DFT results

orthorhombic Sr₃CaS₃O in Amm2
functional: r²SCAN+D3(BJ)-ATM
calculated band gap: 2.9 eV